Simulation summary

With PBEsol, we obtain for rock-salt tin monoselenide (Fm-3m, #225) (+2.4% strain along the [110] axis, no transverse cell relaxation) a softest optical mode frequency at q = 0 (negative if unstable) of -33.62 1/cm.
Calculations on SbTaO4 (I4_1/a, #88) with r2SCAN yield an orientationally averaged effective hole mass (harmonic average) of 1.039 m_e.